Relaxed structures from a DFT study of Y on Ga's site at the threading mixed (a+c) dislocation in GaN (P63mc)

They can include metastable forms and reference structures, such as a clean host or a free molecule. Learned potentials proposed many of the starting structures, and made any amorphous part.

The defect in the dipole's cell (Ga335N336Y, charge +2), relaxed in r2SCAN:
672
Lattice="19.2073 -19.3712 2.4399 18.9034 19.3712 -3.2153 0 0 10.3674" pbc="T T T"
N 16.957 11.987 -1.867
N 21.718 9.212 -1.76
N 20.172 11.98 -1.754
N 23.339 11.995 -1.785
N 15.476 14.835 -1.817
N 18.727 14.763 -1.664
Ga 13.68 10.147 -1.55
N 21.92 14.761 -1.638
N 17.446 17.566 -1.457
Ga 28.049 7.492 -1.441
N 20.623 17.534 -1.442
Ga 16.897 10.107 -1.273
Ga 26.449 10.182 -1.349
Ga 15.342 12.929 -1.318
Ga 24.92 7.436 -1.159
Ga 23.302 10.163 -1.163
Ga 24.936 12.924 -1.179
Ga 18.554 7.345 -1.131
Ga 21.764 7.389 -1.064
Ga 20.118 10.13 -1.14
Ga 18.577 12.891 -1.129
Ga 21.775 12.907 -1.086
Ga 26.649 4.748 -1.039
Ga 17.158 15.688 -1.008
Ga 20.346 4.613 -0.895
Ga 23.528 4.654 -0.903
Ga 20.361 15.669 -0.943
Ga 28.557 2.054 -0.754
Ga 35.385 0.971 -0.654
Ga 25.444 1.919 -0.65
Ga 19.084 18.448 -0.725
Ga 32.465 0.894 -0.609
Ga 19.142 1.824 -0.613
Ga 22.298 1.867 -0.609
Ga 30.287 -0.541 -0.481
N 32.69 4.881 -0.474
Ga 21.057 -0.926 -0.285
Ga 24.21 -0.894 -0.303
Ga 27.341 -0.828 -0.313
N 7.076 4.639 -0.288
Ga 12.85 0.54 -0.128
Ga 34.227 3.841 -0.148
N 10.353 4.571 -0.115
N 8.861 7.39 -0.066
Ga 26.209 -3.651 0.034
Ga 9.88 0.844 0.027
Ga 3.568 0.918 0.039
Ga 6.73 0.914 0.032
N 31.317 -4.402 0.129
Y 31.282 3.256 0.055
N 10.525 10.197 0.099
N 12.121 7.316 0.219
Ga 16.797 -3.789 0.313
Ga 29.488 -3.604 0.26
Ga 5.443 3.694 0.253
Ga 8.652 3.662 0.326
N 13.721 4.401 0.405
Ga 7.208 6.464 0.447
N 13.725 10.169 0.422
N 28.039 7.42 0.493
Ga 11.927 3.571 0.555
Ga 10.428 6.405 0.638
N 15.335 7.275 0.594
N 26.421 10.171 0.593
N 15.376 12.958 0.648
Ga 31.277 -6.317 0.732
N 12.204 -4.753 0.722
N 16.922 10.114 0.693
Ga 15.405 -6.564 0.827
N 18.576 7.325 0.832
N 24.921 7.409 0.786
N 20.122 10.13 0.817
N 23.289 10.162 0.787
N 18.574 12.912 0.83
N 24.897 12.943 0.769
N 10.642 -7.416 0.887
N 17.139 4.5 0.935
N 26.647 4.676 0.895
N 21.776 7.371 0.89
Ga 12.083 9.191 0.867
N 21.752 12.925 0.867
N 33.471 -1.66 0.978
N 23.547 4.621 1.048
N 29.845 4.661 0.994
Ga 13.676 6.279 1.019
Ga 29.669 6.587 1.009
N 17.131 15.722 0.952
N 20.321 15.702 1.013
Ga 13.861 -9.23 1.068
N 20.378 4.579 1.065
Ga 28.036 9.269 1.085
Ga 13.701 12.035 1.074
N 7.549 -7.378 1.245
Ga 13.847 -4.04 1.181
Ga 33.12 -3.564 1.241
N 28.632 1.971 1.195
Ga 15.282 9.162 1.191
N 19.033 18.49 1.228
Ga 12.278 -6.56 1.332
N 9.222 -4.655 1.265
N 35.34 1.023 1.305
N 32.196 1.335 1.291
N 19.176 1.78 1.346
N 22.34 1.835 1.348
N 25.498 1.874 1.307
Ga 16.94 11.969 1.349
N 16.016 1.633 1.354
Ga 16.958 6.394 1.411
Ga 26.524 6.532 1.38
Ga 18.516 9.193 1.41
Ga 24.887 9.252 1.368
Ga 23.342 11.994 1.448
Ga 15.461 14.78 1.393
Ga 10.696 -9.205 1.515
N 6.156 -4.603 1.495
N 30.293 -0.605 1.451
Ga 21.722 9.225 1.47
Ga 20.161 11.973 1.472
N 11.198 -1.976 1.56
N 27.369 -0.87 1.638
Ga 15.612 3.505 1.591
Ga 28.18 3.785 1.578
Ga 20.198 6.449 1.564
Ga 23.382 6.483 1.552
Ga 18.707 14.737 1.558
Ga 21.904 14.745 1.591
N 8.053 -1.844 1.679
N 14.763 -1.367 1.7
N 17.909 -1.056 1.724
N 21.088 -0.964 1.671
N 24.247 -0.926 1.651
Ga 35.145 -0.87 1.727
Ga 25.142 3.736 1.733
Ga 9.161 -6.487 1.784
Ga 10.827 -3.811 1.847
N 4.889 -1.83 1.752
N 12.834 0.572 1.801
Ga 18.817 3.651 1.755
Ga 22.003 3.699 1.793
N 34.053 3.861 1.787
Ga 17.431 17.525 1.768
Ga 20.601 17.509 1.786
N 23.039 -3.714 1.95
Ga 32.111 -0.646 1.912
N 19.881 -3.746 2.02
N 26.243 -3.686 1.995
N 3.585 0.943 1.994
N 6.751 0.942 1.986
N 9.894 0.886 1.978
Ga 27.11 0.996 2.035
N 23.067 -14.726 2.11
Ga 7.762 -3.699 2.132
Ga 17.672 0.83 2.108
Ga 20.804 0.909 2.092
Ga 23.956 0.944 2.073
Ga 30.234 1.267 2.061
Ga 33.858 1.998 2.114
N 30.736 4.101 2.136
N 19.907 -14.719 2.168
N 24.825 -11.974 2.243
N 21.627 -6.487 2.184
N 24.818 -6.468 2.172
N 29.502 -3.59 2.2
Ga 14.655 0.578 2.248
N 5.459 3.72 2.211
N 16.822 -14.649 2.332
N 21.628 -11.981 2.254
N 20.096 -9.243 2.345
N 23.269 -9.229 2.253
N 26.486 -9.208 2.317
N 28.056 -6.417 2.327
N 16.776 -3.877 2.25
Ga 4.627 -3.688 2.251
N 8.681 3.699 2.288
N 18.477 -11.959 2.406
N 18.48 -6.529 2.364
Ga 19.556 -1.883 2.443
Ga 22.711 -1.847 2.394
Ga 25.863 -1.815 2.396
Ga 29.011 -1.729 2.378
Ga 12.876 -1.393 2.403
Ga 9.702 -0.997 2.382
Ga 6.516 -0.927 2.445
N 7.228 6.486 2.407
Ga 19.619 -18.457 2.506
Ga 16.393 -2.03 2.531
Ga 3.345 -0.923 2.479
N 11.96 3.596 2.514
N 16.945 -9.236 2.602
N 10.463 6.427 2.604
Ga 21.481 -15.684 2.708
N 15.342 -11.893 2.712
N 31.344 -6.306 2.709
Ga 21.492 -4.625 2.69
Ga 24.663 -4.599 2.672
Ga 11.562 1.7 2.712
Ga 2.042 1.847 2.719
Ga 8.382 1.819 2.72
Ga 5.209 1.851 2.702
Ga 32.506 4.763 2.655
Ga 18.36 -15.672 2.813
Ga 23.221 -12.91 2.84
Ga 23.235 -7.379 2.84
N 15.342 -6.548 2.765
Ga 27.916 -4.529 2.806
N 12.118 9.189 2.839
Ga 20.063 -12.914 2.92
Ga 21.696 -10.154 2.926
Ga 24.871 -10.134 2.906
Ga 20.09 -7.407 2.943
Ga 26.437 -7.344 2.901
Ga 18.392 -4.676 2.855
Ga 7.095 4.611 2.934
Ga 28.083 -10.125 3.035
N 13.787 -9.223 3.006
N 13.727 -3.772 3.001
N 13.738 6.292 2.997
N 29.53 6.618 2.953
N 27.961 9.272 3.024
N 13.721 12.053 3.047
Ga 16.937 -12.86 3.134
Ga 18.554 -10.151 3.1
Ga 29.677 -7.292 3.143
Ga 10.357 4.527 3.098
N 12.191 -11.89 3.204
Ga 16.974 -7.422 3.226
N 33.115 -3.538 3.196
Ga 8.848 7.371 3.15
N 15.312 9.163 3.163
N 12.211 -6.516 3.272
Ga 15.319 -4.708 3.325
N 26.453 6.49 3.322
N 24.854 9.234 3.314
Ga 10.489 10.177 3.312
N 16.959 11.984 3.315
Ga 15.424 -10.113 3.43
Ga 31.373 -4.457 3.372
N 16.985 6.375 3.376
Ga 12.08 7.287 3.429
N 18.53 9.189 3.371
N 21.715 9.213 3.423
N 20.172 11.981 3.429
N 23.338 11.995 3.398
N 15.479 14.828 3.363
N 10.636 -9.198 3.453
N 15.545 3.518 3.528
N 28.101 3.746 3.494
N 20.188 6.424 3.521
N 23.346 6.448 3.502
N 18.725 14.764 3.52
N 21.919 14.761 3.545
Ga 13.838 -12.777 3.554
Ga 13.758 4.411 3.641
Ga 29.638 4.841 3.644
Ga 13.68 10.146 3.633
Ga 13.841 -7.423 3.666
N 9.102 -6.457 3.726
N 35.095 -0.823 3.679
N 18.777 3.62 3.713
N 21.957 3.655 3.747
N 25.079 3.684 3.681
Ga 28.013 7.508 3.738
N 20.624 17.533 3.742
N 17.444 17.567 3.729
N 10.731 -3.732 3.781
N 32.072 -0.584 3.833
Ga 15.298 7.279 3.805
Ga 26.441 10.188 3.834
Ga 12.27 -10.088 3.868
Ga 16.897 10.106 3.91
Ga 15.344 12.926 3.861
Ga 12.349 -4.713 3.968
N 20.759 0.86 4.045
N 23.912 0.894 4.028
N 27.094 0.972 3.993
N 30.292 1.387 3.976
N 33.825 2.069 4.049
Ga 24.907 7.436 4.023
Ga 20.116 10.13 4.043
Ga 23.297 10.164 4.02
Ga 24.934 12.927 4.004
Ga 10.708 -7.4 4.133
N 7.695 -3.655 4.077
N 17.627 0.79 4.058
Ga 17.087 4.551 4.147
Ga 26.597 4.732 4.144
Ga 18.55 7.345 4.052
Ga 21.757 7.39 4.119
Ga 18.576 12.891 4.054
Ga 21.774 12.907 4.097
N 4.576 -3.653 4.202
Ga 33.471 -1.757 4.211
N 14.618 0.55 4.181
Ga 17.155 15.688 4.174
Ga 20.36 15.669 4.24
N 22.668 -1.895 4.348
N 25.829 -1.858 4.349
N 28.966 -1.761 4.323
N 12.824 -1.324 4.339
N 9.642 -0.948 4.341
Ga 20.337 4.613 4.288
Ga 23.504 4.652 4.282
N 19.509 -1.937 4.397
N 3.289 -0.883 4.433
N 6.456 -0.882 4.4
N 19.617 -18.421 4.463
Ga 7.58 -7.383 4.485
Ga 9.252 -4.68 4.509
N 16.393 -2.108 4.481
Ga 35.339 0.964 4.541
Ga 25.449 1.912 4.528
Ga 28.579 2.09 4.464
Ga 19.084 18.447 4.457
N 21.445 -4.666 4.642
N 24.643 -4.628 4.632
Ga 32.209 1.238 4.573
Ga 15.989 1.711 4.576
Ga 19.142 1.823 4.57
Ga 22.298 1.865 4.574
N 21.474 -15.661 4.662
Ga 6.152 -4.619 4.73
Ga 30.301 -0.528 4.704
N 11.499 1.783 4.67
N 1.986 1.886 4.671
N 5.16 1.89 4.656
N 8.34 1.866 4.676
N 32.455 4.719 4.665
N 18.3 -15.641 4.764
N 23.224 -12.893 4.794
N 23.218 -7.392 4.795
N 18.316 -4.735 4.799
N 27.921 -4.561 4.775
Ga 11.146 -2.064 4.793
N 20.042 -12.903 4.869
N 21.678 -10.154 4.877
N 24.877 -10.128 4.863
N 20.044 -7.429 4.89
N 26.446 -7.352 4.865
Ga 8.022 -1.877 4.906
Ga 14.735 -1.281 4.938
Ga 17.885 -0.994 4.946
Ga 21.057 -0.928 4.899
Ga 24.213 -0.897 4.88
Ga 27.346 -0.828 4.868
N 7.073 4.638 4.896
N 18.511 -10.16 5.045
N 28.108 -10.119 5
Ga 4.864 -1.853 4.981
Ga 34.124 3.804 4.957
N 16.888 -12.86 5.079
N 29.716 -7.299 5.116
Ga 12.85 0.54 5.055
N 10.351 4.571 5.068
N 8.859 7.39 5.117
Ga 18.093 -17.505 5.226
N 16.902 -7.457 5.169
Ga 23.009 -3.686 5.177
Ga 26.209 -3.652 5.219
Ga 9.879 0.844 5.211
Ga 3.564 0.918 5.222
Ga 6.728 0.914 5.215
Ga 23.096 -14.753 5.34
N 15.203 -4.797 5.262
N 31.322 -4.407 5.317
Ga 19.864 -3.71 5.253
N 10.524 10.197 5.283
Ga 19.934 -14.754 5.405
N 15.358 -10.138 5.372
Ga 21.623 -6.466 5.417
Ga 24.798 -6.445 5.399
Ga 29.49 -3.598 5.444
Ga 5.438 3.694 5.436
N 12.12 7.315 5.403
N 13.742 -12.769 5.502
Ga 21.654 -11.993 5.488
Ga 24.834 -11.984 5.47
Ga 23.272 -9.222 5.483
Ga 26.471 -9.205 5.54
Ga 28.019 -6.402 5.548
Ga 16.796 -3.79 5.497
Ga 8.65 3.662 5.509
Ga 16.813 -14.696 5.592
Ga 18.516 -11.985 5.643
Ga 20.118 -9.239 5.583
N 13.767 -7.454 5.604
Ga 18.499 -6.503 5.607
N 13.72 4.401 5.587
N 29.6 4.8 5.6
Ga 7.206 6.464 5.631
N 13.724 10.166 5.606
Ga 11.925 3.57 5.739
N 27.978 7.486 5.674
N 12.198 -10.09 5.806
Ga 16.989 -9.251 5.846
Ga 10.427 6.405 5.821
N 15.333 7.274 5.778
N 26.407 10.192 5.778
N 15.381 12.942 5.829
Ga 31.277 -6.321 5.915
N 12.203 -4.754 5.906
Ga 31.237 3.997 5.95
N 16.922 10.11 5.876
Ga 15.401 -11.947 5.962
Ga 15.403 -6.567 6.01
N 18.574 7.324 6.016
N 24.902 7.419 5.97
N 20.119 10.131 6
N 23.282 10.167 5.971
N 18.574 12.911 6.014
N 24.891 12.951 5.953
N 10.639 -7.414 6.072
N 17.137 4.5 6.118
N 26.607 4.696 6.094
Ga 29.629 6.67 6.066
N 21.769 7.373 6.074
Ga 12.082 9.19 6.051
N 21.75 12.928 6.051
N 17.131 15.718 6.136
Ga 13.851 -9.236 6.244
N 33.478 -1.682 6.172
N 20.373 4.579 6.249
N 23.534 4.624 6.235
Ga 13.675 6.278 6.202
N 20.321 15.702 6.196
Ga 28.02 9.304 6.279
Ga 13.701 12.031 6.258
N 7.546 -7.375 6.427
N 9.221 -4.653 6.449
Ga 13.847 -4.041 6.364
Ga 33.117 -3.58 6.408
N 28.639 2.022 6.429
Ga 15.281 9.16 6.375
N 19.033 18.49 6.411
Ga 12.273 -11.856 6.463
Ga 12.277 -6.561 6.516
N 35.335 1.028 6.501
N 32.2 1.349 6.513
N 16.016 1.633 6.538
N 19.175 1.78 6.529
N 22.338 1.835 6.531
N 25.493 1.881 6.485
Ga 16.944 11.961 6.534
N 30.279 -0.546 6.631
Ga 16.957 6.393 6.594
Ga 26.506 6.556 6.564
Ga 18.516 9.191 6.595
Ga 24.879 9.261 6.551
Ga 23.34 11.997 6.632
Ga 15.473 14.753 6.577
Ga 10.686 -9.205 6.696
N 6.155 -4.602 6.678
N 11.198 -1.976 6.744
Ga 28.188 3.842 6.664
Ga 20.194 6.449 6.748
Ga 23.373 6.486 6.737
Ga 21.719 9.227 6.654
Ga 20.161 11.973 6.656
Ga 18.709 14.736 6.741
N 24.246 -0.925 6.835
N 27.368 -0.86 6.817
Ga 15.611 3.504 6.775
Ga 21.903 14.746 6.775
N 4.89 -1.83 6.936
N 8.053 -1.843 6.862
N 14.763 -1.367 6.884
N 17.909 -1.056 6.908
N 21.088 -0.965 6.855
Ga 35.144 -0.863 6.912
Ga 18.814 3.65 6.939
Ga 25.127 3.737 6.919
N 34.134 3.885 6.911
Ga 9.159 -6.485 6.967
Ga 10.827 -3.811 7.03
Ga 32.111 -0.63 7.022
N 12.834 0.572 6.985
Ga 21.997 3.698 6.977
Ga 17.433 17.521 6.951
Ga 20.601 17.508 6.969
N 23.038 -3.714 7.134
N 18.031 -17.462 7.177
N 19.88 -3.749 7.204
N 26.244 -3.681 7.179
N 3.587 0.942 7.177
N 6.752 0.942 7.169
N 9.895 0.886 7.162
Ga 27.117 1.01 7.195
Ga 30.325 1.372 7.244
N 23.059 -14.727 7.293
Ga 7.762 -3.699 7.316
Ga 17.672 0.829 7.292
Ga 20.803 0.908 7.275
Ga 23.957 0.945 7.254
Ga 33.842 2.038 7.275
N 19.884 -14.723 7.352
N 21.622 -11.983 7.438
N 24.823 -11.974 7.427
N 23.267 -9.23 7.437
N 21.626 -6.489 7.368
N 24.818 -6.466 7.356
N 16.776 -3.877 7.434
Ga 4.627 -3.688 7.434
N 29.506 -3.571 7.382
Ga 14.655 0.577 7.432
N 5.464 3.719 7.393
N 16.76 -14.653 7.527
N 20.091 -9.246 7.529
N 26.486 -9.206 7.501
N 18.477 -6.534 7.549
N 28.058 -6.411 7.512
Ga 29.021 -1.699 7.549
N 8.682 3.699 7.471
N 18.465 -11.967 7.588
Ga 19.555 -1.885 7.626
Ga 22.711 -1.847 7.577
Ga 25.866 -1.808 7.577
Ga 12.876 -1.394 7.587
Ga 9.702 -0.997 7.565
Ga 6.517 -0.927 7.629
N 7.23 6.486 7.591
Ga 19.606 -18.455 7.691
Ga 16.393 -2.03 7.714
Ga 3.345 -0.923 7.663
N 11.961 3.596 7.697
N 16.935 -9.251 7.788
N 31.18 3.784 7.823
N 10.464 6.427 7.788
Ga 21.467 -15.684 7.889
N 15.322 -11.937 7.902
N 15.344 -6.547 7.948
N 31.343 -6.311 7.892
Ga 21.492 -4.626 7.873
Ga 24.665 -4.596 7.855
Ga 11.562 1.7 7.895
Ga 2.045 1.847 7.9
Ga 8.383 1.819 7.903
Ga 5.21 1.851 7.885
Ga 18.323 -15.673 7.988
Ga 23.217 -12.91 8.023
Ga 23.235 -7.378 8.024
Ga 18.391 -4.679 8.038
Ga 27.921 -4.518 7.987
Ga 32.802 4.808 8.011
N 29.565 6.638 8.025
N 12.119 9.19 8.023
Ga 20.056 -12.917 8.102
Ga 21.694 -10.156 8.109
Ga 24.871 -10.133 8.089
Ga 20.089 -7.409 8.126
Ga 26.438 -7.341 8.084
Ga 7.097 4.611 8.118
Ga 28.082 -10.125 8.218
N 13.79 -9.218 8.184
N 13.728 -3.771 8.184
N 13.739 6.292 8.181
N 27.975 9.261 8.22
N 13.72 12.056 8.23
Ga 16.933 -12.875 8.327
Ga 18.551 -10.157 8.283
Ga 29.676 -7.293 8.327
Ga 10.359 4.527 8.281
Ga 8.849 7.371 8.334
N 15.312 9.164 8.347
N 12.212 -11.853 8.393
Ga 16.97 -7.43 8.409
N 33.132 -3.586 8.368
N 12.214 -6.515 8.456
Ga 15.32 -4.707 8.508
Ga 29.786 4.874 8.48
N 26.477 6.499 8.506
N 24.859 9.234 8.497
Ga 10.489 10.178 8.495
Ga 15.412 -10.131 8.61
N 10.635 -9.193 8.638
Ga 31.372 -4.463 8.553
N 16.987 6.375 8.56
Ga 12.081 7.287 8.613
N 18.531 9.189 8.556
Ga 13.814 -12.81 8.703
N 15.548 3.518 8.713
N 28.26 3.842 8.726
N 20.194 6.425 8.706
N 23.358 6.449 8.687
Ga 13.846 -7.42 8.848
Ga 13.76 4.412 8.826
N 9.1 -6.453 8.91
N 35.085 -0.828 8.868
N 18.783 3.622 8.898
N 21.974 3.659 8.932
N 25.127 3.694 8.866
N 10.732 -3.731 8.965
N 32.049 -0.735 8.964
Ga 15.299 7.28 8.989
Ga 12.28 -10.062 9.061
Ga 12.351 -4.711 9.152
N 17.627 0.791 9.241
N 20.76 0.863 9.228
N 23.913 0.901 9.21
N 27.075 0.981 9.153
N 30.33 1.348 9.201
N 33.83 2.081 9.243
Ga 10.709 -7.393 9.315
N 7.695 -3.653 9.261
Ga 17.09 4.552 9.332
N 4.574 -3.65 9.385
Ga 33.491 -1.856 9.364
N 14.619 0.551 9.364
N 22.668 -1.892 9.531
N 25.826 -1.853 9.532
N 28.95 -1.76 9.499
N 12.824 -1.324 9.523
N 9.642 -0.947 9.524
N 19.621 -18.425 9.646
N 19.509 -1.935 9.581
N 3.289 -0.883 9.617
N 6.456 -0.881 9.584
Ga 7.574 -7.37 9.67
Ga 9.252 -4.677 9.693
N 16.393 -2.107 9.664
N 21.487 -15.662 9.842
N 21.447 -4.664 9.825
N 24.644 -4.626 9.815
Ga 15.989 1.712 9.76
N 5.163 1.891 9.839
N 18.34 -15.644 9.936
Ga 6.15 -4.615 9.915
N 11.499 1.783 9.853
N 1.993 1.887 9.854
N 8.341 1.866 9.859
N 23.227 -12.893 9.978
N 24.878 -10.127 10.046
N 23.219 -7.391 9.978
N 26.446 -7.352 10.048
N 18.318 -4.732 9.982
N 27.919 -4.561 9.957
Ga 11.146 -2.063 9.977
N 20.05 -12.901 10.052
N 21.681 -10.152 10.06
N 20.047 -7.426 10.073
Ga 8.022 -1.876 10.089
Ga 14.735 -1.281 10.122
Ga 17.885 -0.993 10.13
N 18.518 -10.154 10.227
N 28.109 -10.119 10.184
Ga 4.864 -1.852 10.165
N 16.907 -12.85 10.268
N 29.717 -7.297 10.3
Ga 18.097 -17.505 10.397
N 16.904 -7.452 10.35
N 15.203 -4.795 10.445
Ga 19.865 -3.707 10.436
Ga 23.01 -3.684 10.361
Ga 23.104 -14.752 10.522
N 15.364 -10.124 10.548
Ga 19.956 -14.753 10.586
N 13.768 -12.775 10.637
Ga 21.625 -6.464 10.601
Ga 24.799 -6.444 10.582
Ga 16.871 -14.697 10.75
Ga 21.66 -11.991 10.671
Ga 24.836 -11.983 10.653
Ga 23.275 -9.221 10.667
Ga 26.472 -9.205 10.723
Ga 28.019 -6.402 10.73
Ga 18.531 -11.977 10.829
Ga 20.123 -9.234 10.766
N 13.769 -7.451 10.787
Ga 18.502 -6.499 10.789
N 12.212 -10.09 10.998
Ga 16.996 -9.243 11.028
Ga 15.417 -11.927 11.138
Ga 12.316 -11.862 11.634
N 18.053 -17.455 12.352
